Simulation summary

- ThPtCd (Pnma): r2SCAN Fermi velocity v$_{F}$ 4.39 10⁵ m/s
- YNiSi$_{3}$ (Cmmm): r2SCAN Fermi velocity v$_{F}$ 6.78 10⁵ m/s